Calculated properties

1. M-phase (P21/c) Hf0.5Zr0.5O2 (011) film with 8 layers of metal ions and vacuum on both sides, Hf and Zr in alternate planes, with 1 × (3 O replaced by 2 N) on each face per 38 Å² cell: LDA on r2SCAN+rVV10 geometries (remark: not checked against measurements) surface energy (mean of both faces, relative to the crystal and free NH3 and H2O at 0 K) 3.78 J/m², energy above the monoclinic bulk (space group P21/c), with NH3 and H2O referenced to the free molecules at 0 K 1108.4 meV per cation, net energy cost per swap of 3 O in the bare film for 2 N, supplied by NH3 with loss of H2O (negative if downhill) 4.744 eV, magnitude of the vacuum-level step across the film 0.04 eV
2. M-phase (P21/c) HfO2 (111) film with 3 layers of metal ions and vacuum on both sides, with 4 × (O replaced by 2 F) on each face per 49 Å² cell: one-shot HSE06 on r2SCAN+rVV10 orbitals and geometries (remark: not checked against measurements) surface energy (mean of both faces, relative to the crystal and free HF and H2O at 0 K) -0.69 J/m², energy above the monoclinic bulk (space group P21/c), with HF and H2O referenced to the free molecules at 0 K -348.7 meV per cation, formation energy of the F-substituted slab from the clean slab and HF with loss of H2O, per O replaced by 2 F (negative if favourable) -1.535 eV, change in ionization potential relative to the bare film (from the bulk VBM, averaged over both surfaces) 2.66 eV